Calculated properties

DFT (r2SCAN) predicts that an In atom (bonded to 4 O; 3.62 Å from the defect) at an O vacancy (charge 0; the missing O was bonded to 1 In and 3 Zn; nearest metals Zn at 1.6 Å, In at 1.6 Å, Zn at 2.2 Å, Zn at 2.8 Å and In at 3.3 Å) in amorphous In-Zn mixed oxide with a molar In-to-Zn ratio of 1:2 (remark: not checked against measurements; a learned potential made the glass; it may ionize in a larger cell; with the core hole its sign may differ) has an initial-state In 1s binding-energy shift (relative to its element's mean in the defect-free film) of 0.23 eV and an initial-state In 1s binding-energy shift (relative to the same atom without the defect) of 0.08 eV.